ordered Sn0.25Ge1.75Pb in P3m1; BLYP; calculated E_gap 0.00 eV
RbNaS in P4/nmm, under uniaxial strain of -0.5% in the [001] direction; DFT (r2SCAN); strain energy 0.076 meV atom⁻¹; uniaxial normal stress (compression negative) -0.124 GPa
GaAl3N4 in Cm; PET-OMAD-S (machine-learned potential); elastic-constant Debye temperature T_D 787.2 K
ScZn2SbSO5 in P1; DFT-LDA; hole effective mass (harmonic mean over directions) 1.086 m_0
beta-Nb2C; hybrid DFT (HSE06); ΔE_f -0.65 eV per atom [lab value: Nb2C (β): formation enthalpy -195 kJ/mol (298.15 K)]
CsZnAs in P6_3/mmc; DFT (PBEsol); ΔE_f -0.42 eV per atom
TaGe in P-6m2; DFT (r2SCAN); density of states within about 0.2 eV of the Fermi energy 0.399 states/eV per atom; mean Fermi speed 6.726 10⁵ m/s
infinite-layer CaCuO2, under biaxial strain of +3% in the (100) plane; PBEsol+DMFT; calculated E_gap 0.00 eV [lab value: unstrained CaCuO2 (P4/mmm): band gap 1.5 eV]
Cs2RbWBr6 in Fm-3m; r2SCAN+D3(BJ); calculated E_gap 0.00 eV
Mg5SSeTe3 in R3m; DFT (PBEsol); V/N 29.5 Å³ per atom
trigonal BaSi2 in P-3m1, at a pressure of 6 GPa; DFT (r2SCAN); density of states within about 0.2 eV of the Fermi energy 0.352 states/eV per atom; mean Fermi speed 6.007 10⁵ m/s; intraband plasma frequency ω_p (isotropic average) 4.206 eV; ω_p (basal plane) 4.545 eV; Drude ħω_p (c-axis component) 3.428 eV; bulk resistivity × MFP, directional mean 20.07 10⁻¹⁶ Ω m²
hexagonal Ni3In, under biaxial strain of +3% in the (11-20) plane; DFT (PBEsol) (remark: without LO-TO splitting); maximum zone-center phonon frequency (no LO-TO splitting) 266 cm⁻¹
rock salt YSb in Fm-3m; HSE12s; calculated E_gap 0.00 eV
SnGe2As3 in Cm; r2SCAN+rVV10 (remark: doubtful: it includes the strain energy of another functional's geometry); ΔE_f -0.05 eV per atom
Zr2CrAu in Fm-3m, on the lattice of Zr2MoAu; hybrid DFT (HSE06); density of states within about 0.2 eV of the Fermi energy 0.689 states/eV per atom; spin polarization near E_F -15.13 %; maximum atom-resolved spin moment 3.978 Bohr magnetons
Ta3In3Al2 in P-62m; hybrid DFT (HSE06); c33 261.3 GPa; c44 88.90 GPa; Poisson's ratio ν_H in the Hill approximation 0.331; polycrystalline longitudinal elastic wave velocity v_l 4.343 km/s; transverse sound velocity v_t of the polycrystalline aggregate 2.182 km/s; elastic-constant Debye temperature T_D 274.8 K
LuCuSe2 in R-3m; PET-MAD-S 1.6 (machine-learned potential); ΔE_f -1.21 eV per atom
RuPtGa2 in P4/mmm; DFT (PBEsol); min. optical phonon freq. at Γ (imag. as negative) 102.5 cm⁻¹
B6P2AsSb3 in P3m1; DFT-LDA; V/N 14.6 Å³ per atom
In7P5As2 in R3m; SevenNet-l3i5+D3(BJ) (machine-learned potential); min. optical phonon freq. at Γ (imag. as negative) 29.60 cm⁻¹
SrAs2Sc2O7 in R32; DFT (r2SCAN); ΔE_f -2.61 eV per atom
Hg2MnZnS2Se2 in P1, under biaxial strain of -1.5% in the (001) plane; GW (G₀W₀@r2SCAN); calculated E_gap 1.18 eV
ZrIr2Li in P4/mmm; MACE-MPA-0 (machine-learned potential); c44 83.23 GPa; Poisson's ratio ν_H in the Hill approximation 0.300; polycrystalline longitudinal elastic wave velocity v_l 4.570 km/s; transverse sound velocity v_t of the polycrystalline aggregate 2.441 km/s; elastic-constant Debye temperature T_D 326.4 K
Fe2Pd4CuPt in Cmmm, at a pressure of 12 GPa; DFT (PBEsol) (remark: without LO-TO splitting); maximum zone-center phonon frequency (no LO-TO splitting) 281 cm⁻¹